Simulation summary

With r²SCAN, we obtain for AlLa5Pd2 (I4/mcm) a volume-normalized absorption cross section of a small nanosphere in water (400–700 nm) of 23 μm²/μm³ and a volume-normalized absorption cross section of a small nanosphere in water (700–1350 nm) of 4.3 μm²/μm³.

Calculations on TiC5H5Cl3 (P2_1/m) with r²SCAN+rVV10 yield a Ti 3d orbital occupancy per atom of 2.5, a C 2p orbital occupancy per atom of 3.1, a H 1s orbital occupancy per atom of 0.7, a DOS-weighted average of E − E_VBM over occupied H 1s states of -5.47 eV, a Cl 3p orbital occupancy per atom of 5.4 and a DOS-weighted average of E − E_VBM over occupied Cl 3p states of -2.04 eV.

With r²SCAN, we obtain for Co3Ta2 (Fdd2) an imaginary part of the interband dielectric function at 0.5 eV of 99, an imaginary part of the interband dielectric function at 0.75 eV of 75, an imaginary part of the interband dielectric function at 1 eV of 52, an imaginary part of the interband dielectric function at 1.25 eV of 49, an imaginary part of the interband dielectric function at 1.5 eV of 44 and an imaginary part of the interband dielectric function at 2 eV of 34.

Calculations on Pt3Rh3Ti2 (Pmmm) with r²SCAN yield an imaginary part of the interband dielectric function at 0.5 eV of 14, an imaginary part of the interband dielectric function at 0.75 eV of 26, an imaginary part of the interband dielectric function at 1 eV of 30, an imaginary part of the interband dielectric function at 1.25 eV of 34, an imaginary part of the interband dielectric function at 1.5 eV of 38 and an imaginary part of the interband dielectric function at 2 eV of 45.

With r²SCAN, we obtain for AuBi2Pd2 (P4/mbm) a bare Drude plasma energy of 4.55 eV, a minimum unscreened plasma energy over polarizations of 4.19 eV, a lowest plasmon energy ħω_pl of 10.41 eV, a localized surface plasmon resonance quality factor −ε1/ε2 at 633 nm of 0.17, a solar-weighted absorptance of an optically thick sample of 36 % and a daylight transmittance of a 10 nm film of 20 %.

With r²SCAN, we obtain for Co3N5Sr3 (P-1) a Co 3d orbital occupancy per atom of 7.3, a centre of gravity of the occupied Co 3d states with respect to the Fermi energy of -3.62 eV, a N 2p orbital occupancy per atom of 4.5 and a centre of gravity of the occupied N 2p states with respect to the Fermi energy of -3.82 eV.

With r²SCAN, we obtain for Co2CrV (P4/mmm) a log-log slope of magnetic moment versus volume of 1.37 and a B of 200 GPa.

With r²SCAN+rVV10, we obtain for K3S3Tl (C2/m) an effective mass of electrons at an angle of 20° to the normal of the ab plane of 0.32 m0, an electron effective mass along the b axis of 0.41 m0 and an electron effective mass at 17° from [10−1] of 0.64 m0.

With r²SCAN, we obtain for CoGa5V (P4/mmm) a max. atomic-sphere spin moment ms of 1.85 Bohr magnetons.

Calculations on Ba2LaCu4O8 (Cmmm) with r²SCAN yield a plasma frequency ωp of 2.20 eV, a vF,rms of 4.22 ×10⁵ m/s, a ρλ of 45.4 ×10⁻¹⁶ Ω m², a minimum plasma energy ħω_p of 0.46 eV, a maximum plasma frequency of 3.72 eV and a ρλ product along the best axis of 16.5 ×10⁻¹⁶ Ω m².

With r²SCAN, we obtain for Bi2GdIO4 (P4/mmm) a stiffness matrix element C11 of 163 GPa, a stiffness matrix element C12 of 80.2 GPa, a stiffness matrix element C13 of 33.0 GPa, a stiffness matrix element C33 of 82.2 GPa, a stiffness matrix element C44 of 26.5 GPa and a stiffness matrix element C66 of 77.4 GPa.

With r²SCAN, we obtain for PdAu (Pm-3m) an average Bader volume per Pd atom of 15.0 Å³ and an average Bader volume per Au atom of 17.5 Å³.

Calculations on α-ThSi2-type lanthanum digermanide with r²SCAN yield a bare Drude plasma energy of 4.24 eV, a minimum unscreened plasma energy over polarizations of 3.97 eV, a lowest plasmon energy ħω_pl of 13.32 eV, a localized surface plasmon resonance quality factor −ε1/ε2 at 633 nm of 0.19, a solar-weighted absorptance of an optically thick sample of 40 % and a daylight transmittance of a 10 nm film of 26 %.

With r²SCAN+rVV10, we obtain for H12I8MgO6 (P-1) an average Bader volume per Mg atom of 4.5 Å³, an average Bader volume per O atom of 18.7 Å³, an average Bader volume per H atom of 2.6 Å³ and an average Bader volume per I atom of 45.5 Å³.

With r²SCAN+rVV10, we obtain for CsSrDyCl6 (P312) an atomic volume of 36 Å^3/atom.

Calculations on KPuSe3Zn (Cmcm) with r²SCAN+rVV10 yield a magnitude of ms(Pu) with SOC of 4.66 Bohr magnetons and a net spin magnetic moment including spin–orbit interaction of 4.86 μB per formula unit.

With r²SCAN, we obtain for AlFH4K2 (P4/mmm) a CBM effective mass of 0.55 m0.

Calculations on C15H15NO4 (P-1) with HSE yield a computed electronic band gap of 2.3 eV.

With r²SCAN+rVV10, we obtain for CeS3 (Cmcm) an atomic volume of 25 Å^3/atom.

Calculations on Ag2Au3Mg (Cmmm) with r²SCAN yield a L* value of 90, a CIELAB a* of 3, a b* of 6 and a C* value in CIELAB color space of 6.

Calculations on Cs3Cu2Br5 (Pnma) with r²SCAN+rVV10 yield a m*h,b of 28 m0 and a mh* (∥ a) of 47 m0.

With r²SCAN shifted to the HSE06 gap, we obtain for Ca4Nb2O9 (P1) a refractive index at 589 nm for light polarized at 56° to a of 2.05, a principal refractive index at 589 nm (axis inclined 51° to c) of 2.08 and a principal refractive index at 589 nm (axis inclined 42° to c) of 2.10.

With HSE, we obtain for CoO4Zn3 (Pmn2_1) a size of the largest magnetic moment inside any cobalt atomic sphere of 2.51 Bohr magnetons.

Calculations on B4Ca2NiRh4 (Fmmm) with r²SCAN yield an average Bader volume per Ca atom of 12.4 Å³, an average Bader volume per Ni atom of 13.1 Å³, an average Bader volume per Rh atom of 17.1 Å³ and an average Bader volume per B atom of 9.3 Å³.